Calculated properties

amorphous In-Ga-Zn oxide (In:Ga:Zn = 3:2:1), O atom (bonded to 4 In; 2.68 Å from the defect) at an O vacancy with one H 2.8 Å away (charge -1; as H on metal; the missing O was bonded to 4 In; the metals nearest to the vacant site are In at 1.7 Å, In at 2.0 Å, In at 2.2 Å, In at 2.4 Å and Ga at 3.4 Å); HSE06 on r2SCAN geometries (remark: such values missed their lab check; a learned potential made the glass; it may ionize in a larger cell; metals trap two of the electrons, and in HSE06 such forms are almost never as stable as charge +1); ¹⁷O C_Q: 3.02 MHz
In0.5Ga0.5P(001)-(2×2), H-covered, reaction Ga(C2H5)3(g) + H* → Ga(C2H5)2* + C2H6(g) (exchange with a surface group; the molecule's C atom bonds to the surface group's H atom, and the rest of the molecule stays on the surface) at a surface P atom, every dimer bearing a single H, lateral cell area of 1.28 nm²; ωB97M-V//r2SCAN+rVV10 (remark: not checked against measurements; one random arrangement of the alloy); E_a (relative to the adsorbed state): 1.27 eV; saddle-point energy relative to the separated reactants: -0.10 eV; E_a,rev (from adsorbed products): 1.50 eV; overall activation energy, largest rise from any state to a later one, with desorption included: 1.27 eV
W/Rh(2 ML)/Ir(111) (single adatom, pseudomorphic film); GGA-PBEsol (remark: not checked against measurements; the added element's arrangement is assumed); adatom migration barrier for hopping in the most favorable direction: 0.530 eV
amorphous SiO2 with 4.1 F per nm², ligand transfer F* + Ga(CH3)3 → CH3* + GaF(CH3)2, which hands CH3 to a top Si atom (originally bonded to 3 O and 1 F), 1.45 nm² cell; rev-vdW-DF2//r2SCAN+rVV10 (remark: r2SCAN+rVV10 missed its lab check on barriers; one patch of a glass that a learned potential made; the surface is metastable, as it has a lower form); activation energy E_a, referenced to the adsorbed state: 1.33 eV; transition-state energy vs. reactants at infinite separation: 0.83 eV; reverse activation barrier relative to the adsorbed products: 1.30 eV; overall energy barrier, desorption included (largest energy rise from any state to any later state): 1.33 eV
gas-phase reaction Si(CH3)4 + HBr → SiBr(CH3)3 + CH4; transition-state theory with Eckart tunneling on r2SCAN-D4//ωB97X-D3(BJ) (remark: the same calculation in ωB97M-V missed its lab check on rates); log10(k_∞/cm³ molecule⁻¹ s⁻¹) at 100 °C: -30.6; log10(k_∞/cm³ molecule⁻¹ s⁻¹) at 200 °C: -26.8; log10(k_∞/cm³ molecule⁻¹ s⁻¹) at 300 °C: -24.3; log10(k_∞/cm³ molecule⁻¹ s⁻¹) at 400 °C: -22.6
initially clean ZrN(100) after adsorption of 2.4 Cl atoms per nm², reaction 1/2 Cl2(g) → Cl(surface), 0.84 nm² surface cell; RPBE//r2SCAN+rVV10 (remark: not checked against measurements); average ΔE of reaction over the coverage range from zero to the present coverage: -2.83 eV; interval-averaged reaction energy (coverage from 1.2/nm² to the current coverage): -2.71 eV
Rh(acac)(cod) adsorbed on Rh(111) precovered with 5.7 CO per nm², 1.57 nm² cell, acac: acetylacetonate, cod: 1,5-cyclooctadiene; rev-vdW-DF2; net Bader charge of the adsorbate: 0.04 e; ΔΦ (after minus before adsorption): -1.67 eV; highest adsorbate normal-mode frequency (harmonic approximation): 3073 1/cm
m-hafnium oxide, complex of a Ta atom occupying a Hf lattice site and an In atom occupying a Hf lattice site, charge -1, spin 1/2, about C1 symmetry, nucleus: O with 1 Hf at 2.01 Å, 1 Ta at 2.01 Å and 1 In at 2.24 Å, 2.01 Å from the atom with the most spin; HSE06 hybrid DFT; ¹⁷O principal hyperfine coupling constant (smallest in magnitude): -0.90 MHz; intermediate-magnitude principal value of the ¹⁷O hyperfine tensor: 7.49 MHz; largest-magnitude principal value of the ¹⁷O hyperfine tensor: 8.05 MHz; core-polarization contribution to the ¹⁷O isotropic hyperfine coupling constant: 0.31 MHz
amorphous SrTiO3, reaction Sr-O + HCl → Sr-Cl + H-O of one molecule with one Sr-O bond, at one 2.66 Å bond picked for a low transition state, with the attacked Sr bonded to 7 O, and the leaving O to 1 Ti and 3 Sr at angles of 81°, 107° and 136° to the bond, before the molecule comes; r2SCAN+rVV10 (remark: a learned potential made the glass); Bader charge on Sr at the site of attack: 1.60 e; Bader charge of the leaving oxygen: -1.29 e
gas-phase reaction Hf(CH3O)4 + HCOOH → Hf(CH3O)3(HCOO) + CH3OH; collision theory for hard spheres 5 Å across (remark: not checked against measurements; no saddle was found, and the real rate may be far lower); common logarithm of an upper bound on the second-order rate coefficient in cm³ molecule⁻¹ s⁻¹ at 100 °C in the infinite-pressure limit: -9.5; common logarithm of an upper bound on the second-order rate coefficient in cm³ molecule⁻¹ s⁻¹ at 200 °C in the infinite-pressure limit: -9.4; common logarithm of an upper bound on the second-order rate coefficient in cm³ molecule⁻¹ s⁻¹ at 300 °C in the infinite-pressure limit: -9.4; common logarithm of an upper bound on the second-order rate coefficient in cm³ molecule⁻¹ s⁻¹ at 400 °C in the infinite-pressure limit: -9.3
ZrSiO4 (zirconium silicate) (I41/amd, tetragonal), complex of a Si vacancy and an O vacancy, charge -3, spin 1/2, about Cs symmetry, nucleus: Si with 4 O at 1.63 to 1.64 Å, 2.93 Å from the atom with the most spin; PBEsol on HSE06 geometries (remark: the isotropic part lacks core polarization); ²⁹Si a_iso: -42.8 MHz; axial spin-dipolar term b of the ²⁹Si A-tensor (A∥ = a_iso + 2b): -0.48 MHz
zinc-blende GaP (F-43m), Pt on Ga's site, net spin 0 μB at charge -1 and 1 μB at charge -2; HISS (remark: the spin is unsure; a lower electronic state was found; such values missed their lab check); classical (Franck-Condon) emission energy for radiative electron capture at charge -1: 0.62 eV; vertical absorption energy for exciting an electron from the defect at charge -2 to the conduction band: 1.21 eV; vertical luminescence energy for valence-band hole capture, initial defect charge -2: 1.33 eV; vertical excitation energy from the VBM to the defect level, initial charge state -1: 1.92 eV
AlN(10-10), with one NH2 on each top Al and one H on each top N, Al atom (bonded to 2 C and Cl, and to N of the surface) of intact adsorbed AlMe2Cl, coverage 1.08 per nm²; r2SCAN on r2SCAN+rVV10 geometries; ground-state q_Bader(Al): 2.33 e; QTAIM charge of Al in the presence of the core hole, including the hole's charge: 2.43 e; core-hole-induced increase in the adsorbate's Bader electron count (overestimates CT): 0.22
TaC (tantalum carbide) (Fm-3m, cubic), migration of the Pd interstitial; r2SCAN meta-GGA; Bader charge on Pd at the saddle point: -0.32 e; magnetic moment of Pd at the transition state: 0 μB; V_rel (saddle point): 25.4 Å³; minimum Pd-C distance at the transition state: 1.95 Å; minimum Pd-Ta distance at the transition state: 2.25 Å
Cu/Cu via interface, fcc (111) on both sides, with 12 B atoms/nm² at the interface, bottom layer named first, in-plane close-packed rows parallel, upper lead aligned with lower lead; GGA-PBEsol (remark: the same calculation in r2SCAN missed its lab check; an idealized interface; a lower structure may exist); minimum work of separation: 2.64 J m-2
clean Al(111), ordered monolayer of the carboxylic acid C12H24O3 (R-COOH → RCOO* + ½ H2, R = 11-hydroxyundecyl), packing density 3.63 molecules/nm², 1 per supercell; r2SCAN+rVV10 on rev-vdW-DF2 geometries (remark: not checked against measurements; a thicker slab binds a little more weakly); energy change per molecule on reaction of the gas with the uncoated surface (negative if energy is released): -2.70 eV